Simulation summary

compound & system & functional & remark & ¹⁷⁷Hf HFC principal value Aii (lowest in magnitude) [MHz] & intermediate-magnitude principal value of the ¹⁷⁷Hf hyperfine tensor [MHz] & ¹⁷⁷Hf A-tensor eigenvalue of largest magnitude [MHz] \\
\hline
monoclinic HfO2 & substitutional Rh impurity at the Hf site (Rh_Hf), charge -2, spin 1/2, about C1 symmetry, nucleus: Hf with 7 O at 1.98 to 2.25 Å, 3.25 Å from the atom with the most spin & HSE06 hybrid DFT & hardly checked against measurements for such a metal; the isotropic part lacks core polarization & -2.97 & -3.28 & -3.64 \\